DFT results

Compound	Space group	Functional	Remark	Result
Ag2TiS3	P31m	HSE06 hybrid DFT	-	calculated band gap 1.37 eV
Hf6C2N5(001) surface	C2/m	r2SCAN meta-GGA	on (001), O next to Hf, H to Hf and N	barrier to splitting gaseous H2O in r2SCAN 0.23 eV; barrier to splitting adsorbed H2O in r2SCAN 0.56 eV; transition-state energy for splitting H2O in r2SCAN 0.23 eV